First-principles data

Within r2SCAN+rVV10, the reaction AsH3(g) → AsH2* + H* (dissociative adsorption) at the two atoms of the upper terrace's last dimer (bare Si and bare Si) on otherwise H-covered Si(001)-(2×1) with SB steps (rebonded) (4.73 nm² surface cell) (remark: this method missed its lab check on barriers) is found to have a transition-state energy relative to the adsorbed state of 0.44 eV, an energy of the transition state above the separated reactants of -0.20 eV and an Ea,rev of 2.29 eV.

Within optB88-vdW//rev-vdW-DF2, the gas-to-solid reaction forming one Mo(s) from MoF6(g) and 3/2 N2H4(g), with 3/2 N2(g) and 6 HF(g) as by-products (remark: this method missed its lab check, putting depositions too far uphill) is found to have a reaction energy from total electronic energies of 1.37 eV, a reaction free energy at 200 °C with each gas at 1 bar of -2.34 eV, a reaction free energy at 300 °C with each gas at 1 bar of -3.03 eV and a reaction free energy at 400 °C with each gas at 1 bar of -3.74 eV.

Within r2SCAN-D4/SMD//B3LYP-D4, the reaction of water with Si(OH)3–CH2SiH3 (model compound for SiC or SiCO) that cleaves the Si–C linkage in aqueous solution (1 further explicit water, in pure water, an alternative to the lowest path found, dissociative path) (remark: this method missed its lab check; rough, as a constrained structure stands in for a saddle) is found to have an effective activation Gibbs energy at 25 °C (maximum rise above the lowest preceding minimum, reactants included) of 188.0 kJ/mol.

Within LAK on r2SCAN geometries, an O vacancy (charge +1; the missing O was bonded to 1 In, 1 Ga and 2 Zn; nearest metals Ga at 1.8 Å, Zn at 1.9 Å, In at 2.5 Å, Zn at 2.8 Å and Ga at 3.6 Å) in a-InGaZnO4 (cooling rate 3 K/ps) (remark: not checked against measurements; a learned potential made the glass; it may ionize in a larger cell; this form is never the stable one in HSE06) is found to have a standard deviation of the complete electron paramagnetic resonance line shape from hyperfine coupling to indium, gallium and hydrogen nuclei of 104.3 mT, a root-mean-square width of the entire electron spin resonance spectrum arising from indium, gallium and hydrogen hyperfine interactions (neglecting the nucleus that broadens it most) of 24.7 mT and a spin participation ratio (as a fraction of a cell of about 170 atoms) of 0.040.

Within B2GP-PLYP-D3(BJ)//ωB97X-D3(BJ), the gas-phase ion-pair formation e⁻ + GaMe3(OMe2) → GaMe2(OMe2)⁺ + CH3⁻ + e⁻ (remark: not checked against measurements) is found to have a thermochemical threshold Eth(0 K) of 8.13 eV.

Within r2SCAN, Y,Ti-codoped polar orthorhombic (Pca2_1) ZrO2 with Y on 12.5% and Ti on 6.25% of the cation sites and compensating vacancies on 3.12% of the O sites (σ = 0, Zr26Y4Ti2O62 SQS (one configuration), homogeneous P reversal through Pbcm, O anions traversing the metal planes) (remark: the same calculation in r2SCAN+rVV10 missed its lab check; the polar phase is strongly distorted; real films switch at far lower fields) is found to have an intrinsic coercive field for forward switching, from the steepest slope of the energy path of 15.3 MV/cm and an Ec (intrinsic, max. path slope, backward) of 20.6 MV/cm.

AlN (wurtzite), Ca content 12.5% and Sn content 12.5% of cation sites (cell and ions relaxed to zero stress, single Al36Ca6Sn6N48 SQS cell) was studied in r2SCAN, where its c-axis longitudinal speed of sound under open-circuit conditions equals 8.97 km s⁻¹.

Within r2SCAN+rVV10, cobalt cluster (n = 5) on a monolayer WSe2 support (most favorable adsorption geometry found, cluster unreacted with the surface) (remark: this method missed its lab check; rests on an intact structure that is metastable against reacting with the surface) is found to have an average adatom–adatom binding energy per atom of the cluster, isolated-adatom reference (positive = attractive) of 0.89 eV, an energy to remove one atom from the cluster as an isolated adatom of 1.40 eV, an Eb/n relative to isolated gas-phase atoms (positive = bound) of 2.60 eV and a dissociation energy into adsorbed 3-atom and 2-atom clusters of 1.69 eV.

the reaction Rh(cod)(Cp)* → Rh(cod)* + (Cp)* on Rh(111) precovered with 3.8 NH per nm² (1.57 nm² cell, cod: 1,5-cyclooctadiene) was studied in r2SCAN+rVV10//rev-vdW-DF2 (remark: the same calculation in rev-vdW-DF2 missed its lab check on clean surfaces' barriers; only an estimate, as no saddle converged; the slab's lower magnetic state isn't used), where its transition-state energy relative to the adsorbed reactant equals 0.74 eV.

Co(CO)3(NO) adsorbed on bare NiSi(010), in the setting Pnma, whose b is the shortest axis (coverage 0.89 per nm², intact) was studied in r2SCAN+rVV10 (remark: not checked against measurements; partly dissociated, with a bond stretched by over 18%; the thin slab distorts; the surface is metastable, as it has a lower form; a bond of the surface opens), where its Ead (negative values indicate attraction to the surface) equals -3.06 eV.

Within r2SCAN+rVV10, the reaction O-H* + Ru(EtCp)2 → O-Ru(EtCp)* + EtCpH (Ru(EtCp)2 = bis(ethylcyclopentadienyl)ruthenium) on native cobalt oxide, modelled as wurtzite CoO(0001) with 5.7 bridging OH/nm² (1.40 nm² supercell) is found to have a d_Ru-O (new bond, product state) of 2.17 Å.

A Ga atom (neighbours O at 1.86, 1.88, 1.91, 1.99 and 2.06 Å; nearest metal Ga at 2.95 Å; 4.65 Å from the defect) at an O vacancy (charge +1; the missing O was bonded to 3 Ga; nearest metals Ga at 1.7 Å, Ga at 2.0 Å, Ga at 2.3 Å, Ga at 3.3 Å and Ga at 3.3 Å) in Ga2O3 in the amorphous state was studied in r2SCAN (remark: not checked against measurements; a learned potential made the glass; this method's Ga and In couplings were 30 to 70% too small in two measured radicals; the isotropic part lacks core polarization; this form is never the stable one in HSE06), where its A_iso(⁶⁹Ga) equals 67.1 MHz, its ⁶⁹Ga hyperfine tensor principal component with the smallest absolute value equals 64.7 MHz, its principal ⁶⁹Ga HFCC (middle in magnitude) equals 65.0 MHz and its principal ⁶⁹Ga HFCC (largest in magnitude) equals 71.7 MHz.